DFT results

## Si3CN4 [Pm]
HSE results
theoretical band gap E_g: 1.97 eV

## KAuSe [Cmcm]
vdW-DF-C09 results
remark: doubtful: it relaxed to a cell whose proportions differ from the given one's by over 8%
theoretical band gap E_g: 1.80 eV

## Sc₃CoAl₃Ge₂ [P-62m], +0.5% (10-10) biaxial strain
HSE results
theoretical band gap E_g: 0.00 eV

## HgB₂C₈N₈ [P-3m1]
HSE06+D3(BJ) results
theoretical band gap E_g: 6.49 eV